dissociation step [Mg(OH)(H2O)5]⁺ = [Mg(OH)2(H2O)4] + H⁺ (aqueous) / ωB97M-V/SMD//B3LYP-D4 with 12 explicit outer waters (remark: this method missed its lab check; the method's mean absolute error on like measurements is 1.6 log units) / pKa (25 °C): 12.6 / standard Gibbs energy of reaction (Δ_rG°) at 25 °C: 72.1 kJ/mol
the aqueous equilibrium [Fe(C6H5N3)(H2O)5]³⁺ ⇌ [Fe(C6H5N3)(OH)(H2O)4]²⁺ + H⁺, ligand, in any protonation state: benzotriazole / ωB97M-V/SMD//B3LYP-D4 with 12 explicit outer waters (remark: this method missed its lab check; the method's mean absolute error on like measurements is 1.6 log units; a structure keeps a stray imaginary mode) / pKa (25 °C): 1.6 / standard Gibbs energy of reaction (Δ_rG°) at 25 °C: 9.1 kJ/mol
aqueous equilibrium [FeCl3(H2O)3]⁻ ⇌ [FeCl3(OH)]²⁻ + 2 H2O + H⁺ / PBE0-D3(BJ)/SMD//B3LYP-D4 with 12 explicit outer waters (remark: the same calculation in ωB97M-V/SMD missed its lab check; the method's mean absolute error on like measurements is 2.2 log units) / pKa (25 °C): 8.0
aqueous-phase deprotonation reaction C5H10NO4⁺ → C5H9NO4 + H⁺, ligand, in any protonation state: L-glutamate / LC-ωPBE-D3(BJ)/SMD//B3LYP-D4 with no outer waters and a literature proton hydration energy (remark: the same calculation in ωB97M-V/SMD missed its lab check; the method's mean absolute error on like measurements is 3.8 log units) / pKa (25 °C): 3.1